The reaction Hf* + F* + SiI4(g) → HfI* + SiFI3(g) at a top Hf atom (originally bonded to 6 F) on HfF4(100) (1.52 nm² cell) was studied in ωB97M-V//r2SCAN+rVV10 (remark: not checked against measurements), where its ΔE of ligand uptake equals -0.19 eV.
Interstitial gold (Auᵢ) in beta-Si₃N₄ (charge -2, spin 1/2, about Cs symmetry, nucleus: N with 4 Si at 1.76 to 2.05 Å, 1.88 Å from the atom with the most spin) was studied in DFT-HSE06 (remark: this charge is never the stable one), where its p-orbital spin population in the atom's PAW sphere equals 0.082 electrons.
The reaction HfI4 → HfI3* + I* on amorphous Ta₂O₅ surface with an OH density of 4.7 nm⁻² (1.27 nm² supercell, gas pressure 10 Pa) was studied in transition-state theory on r2SCAN+rVV10 (remark: this method missed its lab check on sticking probabilities; a lower path may exist; includes a surface proton's move; one patch of a glass that a learned potential made; the saddle covers only part of the step; the slab has a lower form; with estimated vibrations), where its log10 of the prefactor of the reaction from the adsorbed state in s⁻¹ at 250 °C equals 11.7 and its log10 of the forward rate constant from the adsorbed state (s⁻¹) at 250 °C equals 3.7.
wurtzite Al0.67Sc0.33N with C on 2.08% of the anion sites and O on 2.08% of the anion sites (stress-free, one quasi-random Al32Sc16CN46O cell) was studied in DFT-PBEsol (remark: the same calculation in HSE06 missed its lab check), where its calculated band gap Eg (counting any defect levels) equals 2.50 eV.
An oxygen–silicon divacancy (VO–VSi) in sinoite (Si₂N₂O) (charge -3, spin 1/2, about C1 symmetry, nucleus: N with 3 Si at 1.72 to 1.74 Å, 1.74 Å from the atom with the most spin) was studied in r2SCAN on HSE06 geometries, where its quadrupolar coupling constant CQ for nitrogen-14 equals -2.16 MHz and its Voronoi spin population of the atom equals 0.064 electrons.
Within rev-vdW-DF2, the band of the O-H stretch of hydrogen-bonded OH bonded to Ge (one mode per cell) at the reacting site after the step O-H* + Hf(NEtMe)4 → O-Hf(NEtMe)3* + HNEtMe on Ge(100)-(2×1), with one OH and one H on each dimer, and every OH on the same side of the row (1.3 nm² cell) (remark: the product may have lower forms) is found to have a harmonic wavenumber of 3108 1/cm.
The etch step (*O)3Si(OH) + HF(g) → (*O)3SiF + H2O(g) (HF replacing OH) on amorphous SiO₂ with a surface concentration of 1.4 free –OH sites/nm² (reacting Si initially has O nearest neighbors at 1.62, 1.64, 1.64 and 1.66 Å and loses its bond to the one at 1.62 Å, 1.45 nm² cell) was studied in r2SCAN+rVV10 (remark: one patch of a glass that a learned potential made; one site of one small amorphous model; the surface is metastable, as it has a lower form), where its zero-point energy correction to the adsorption energy prior to reaction equals 0.09 eV.
beryllium- and silicon-codoped wurtzite AlN, with 4.17% and 4.17% of cation sites occupied, respectively (zero external stress, random alloy modelled by one Al₄₄Be₂Si₂N₄₈ SQS) was studied in r2SCAN+rVV10 (remark: this method missed its lab check), where its optical dielectric constant normal to the c-axis equals 4.21 and its extraordinary component of the high-frequency dielectric tensor, E ∥ c equals 4.40.
The reaction WF5* + H2 → WHF4* + HF on amorphous Al₂O₃ with 7.2 OH per square nanometre, following O-H* + WF₆ → O-WF₅* + HF (1.11 nm² supercell, gas pressure 10 Pa) was studied in transition-state theory on r2SCAN+rVV10 (remark: not checked against measurements; one patch of a glass that a learned potential made; the precursor's own reaction is doubtful; the slab has a lower form), where its log10[k_des(product) (s⁻¹)] at 250 °C equals 8.0 and its log10 of the fraction of impinging molecules that react at 250 °C equals -18.5.
An O atom (bonded to 1 In and 3 Zn; 3.16 Å from the defect) at interstitial H (charge -1; as H on metal; nearest metals Zn at 1.6 Å, In at 2.0 Å, Zn at 3.0 Å, Ga at 3.1 Å and Zn at 3.2 Å) in amorphous In-Ga-Zn-O (In:Ga:Zn = 5:1:6) was studied in DFT-r2SCAN (remark: such values missed their lab check; a learned potential made the glass; usually not the lowest form at this charge), where its C_Q(¹⁷O) equals 2.31 MHz and its EFG asymmetry parameter η equals 0.20.
the midpoint of the 1/6[112̄](111) slip path in a random fcc Cu₀.₉₁₇Si₀.₀₈₃ alloy (before any segregation) was studied in DFT-r2SCAN (remark: not checked against measurements), where its γ-surface energy equals 149 mJ/m².
Within ωB97M-V//ωB97X-D3(BJ), the gas-phase reaction RuO4 + SiH(OSiH3)3 → RuO2(OSi(OSiH3)3)(OH) (second reactant: a molecular model of a hydride; surface modeled: silica) (remark: not checked against measurements) is found to have a H(products) − H(reactants) at 298 K of -399.6 kJ/mol, a ΔG of reaction at 100 °C and 1 bar of -344.8 kJ/mol, a ΔG of reaction at 200 °C and 1 bar of -329.3 kJ/mol, a ΔG of reaction at 300 °C and 1 bar of -313.9 kJ/mol and a ΔG of reaction at 400 °C and 1 bar of -298.5 kJ/mol.